Calculated properties

r2SCAN predicts that the (11-20) surface of Ga5PAs2Sb2 in R3m (8.2 Å film) has an ionization potential of 5.06 eV.
PBEsol gives a neutral tin self-interstitial in SnAl₄Cu₄Pd in Cm (30-atom cell, μi = μi(pure element)) a defect formation enthalpy ΔHf of 2.76 eV.
PET-OMAD-S (machine-learned potential) gives an AlGa₂P₃(100) slab in I-4m2 (film thickness 3.9 Å) a specific surface energy of 0.76 J/m^2.
r²SCAN+D3(BJ) predicts that an isolated sheet of AgP₂BiSe₆ in R-3 (2-layer) has a conduction band minimum below the vacuum level of 3.92 eV.
PBEsol predicts that a β-Si₃N₄(0001) slab (film thickness 5.8 Å) has an ionization potential of 6.23 eV.
LDA gives a sheet of Sb2Te3 in R-3m (1 layer) an ionization potential of 5.13 eV.
PBEsol predicts that an isolated sheet of Hf₃SeS₅ has a conduction band minimum below the vacuum level of 5.84 eV.
PBEsol gives a (11-20) thin film of InN (~7 Å thick, outermost In replaced by Sc) an average nearest-neighbour interatomic distance of 2.049 angstrom, a thickness excluding van der Waals radii of 5.035 angstrom and a distance from a substituted site to the nearest host atom in the film of 2.001 angstrom.
HSEsol gives diamond-cubic Ge a calculated width of the largest electronic gap close to EF of 0.254 eV and a calculated energy gap between occupied and unoccupied states of 0.254 eV.
PBE gives MnFe2CoNi2 in P2/m a formation enthalpy of 0.00 eV per atom.
PBEsol predicts that ordered In₀.₅Ga₁.₅O₃ in R3 has a calculated Eg of 2.10 eV. Measurements on In0.5Ga1.5O3 (alloy) find a band gap of 4.55 eV (film).
rSCAN gives a sheet of SnGe3S4 (remark: doubtful: it relaxed to a cell whose proportions differ from the given one's by over 8%) an ionization potential of 5.41 eV.